compound & space group & system & theory & result \\
\hline
GaAl4BSb6 & P3m1 & - & PET-OMAD-S (machine-learned potential) & wavenumber of the lowest-lying optical phonon at the Brillouin zone centre (negative if imaginary) 30.82 cm-1 \\
WTaCo3Ir & R3m & - & mBEEF & DOS near E$_{F}$ (about ±0.2 eV) 1.097 states/eV per atom \\
WTa$_{11}$ & Cmmm & - & r²SCAN & maximum first-shell W–neighbour separation r$_{max}$ 2.832 Å \\
B$_{6}$PBi$_{3}$Sb$_{2}$ & P3m1 & +2.4% [1$\bar{1}$00] uniaxial strain & SevenNet-0 (machine-learned potential) & strain energy E$_{s}$ 3.398 meV/atom; uniaxial normal stress (compression negative) 2.466 GPa \\